Calculated properties

When the point defect Se_P in monoclinic BeGeAsP (#9) is calculated with a hydrogen-like model (on r2SCAN's band mass) (remark: a hydrogen-like estimate), the defect's donor level by HSE06, below the conduction-band bottom is 0.04 eV and the defect's deepest level by HSE06, from the nearer band edge is 0.04 eV.

We ran the study of a defect in HSE06 (with r2SCAN's lattice and size correction) on the point defect Rh_Zn in monoclinic ZnMo2O7 (#4) and found that its defect's donor level by HSE06, below the conduction-band bottom is 2.70 eV, its defect's acceptor level by HSE06, above the valence-band top is 4.50 eV and its defect's deepest level by HSE06, from the nearer band edge is 2.37 eV.

When Mn on Cd's site in Cd2OS (I-42d) is calculated with the study of a defect in HSE06 (with r2SCAN's lattice and size correction), the defect's donor level by HSE06, below the conduction-band bottom is 0.90 eV and the defect's deepest level by HSE06, from the nearer band edge is 0.44 eV.

We ran a hydrogen-like model (on r2SCAN's band mass) on the point defect Se_P in tetragonal BeZnSi2P4 (#82) (remark: a hydrogen-like estimate) and found that its defect's donor level by HSE06, below the conduction-band bottom is 0.05 eV and its defect's deepest level by HSE06, from the nearer band edge is 0.05 eV.

We ran the study of a defect in HSE06 (with r2SCAN+rVV10's lattice and size correction) on the point defect Ni_i in monoclinic Pb2Ti3O8 (#12) and found that its defect's donor level by HSE06, below the conduction-band bottom is 0.52 eV and its defect's deepest level by HSE06, from the nearer band edge is 0.52 eV.

When the point defect Rh_Sn in rhombohedral Bi2SnS4 (#166) is calculated with the study of a defect in HSE06 (with r2SCAN+rVV10's lattice and size correction), the defect's donor level by HSE06, below the conduction-band bottom is 0.20 eV and the defect's deepest level by HSE06, from the nearer band edge is 0.47 eV.

We ran the study of a defect in HSE06 (with r2SCAN+rVV10's lattice and size correction) on F on S's site in Sr2SBr2 (P-3m1) and found that its defect's donor level by HSE06, below the conduction-band bottom is 0.93 eV, its defect's acceptor level by HSE06, above the valence-band top is 4.39 eV and its defect's deepest level by HSE06, from the nearer band edge is 0.93 eV.

We ran the study of a defect in HSE06 (with r2SCAN's lattice and size correction) on the point defect La_Ba in rhombohedral Ba4ZrO6 (#167) and found that its defect's donor level by HSE06, below the conduction-band bottom is 0.36 eV and its defect's deepest level by HSE06, from the nearer band edge is 0.36 eV.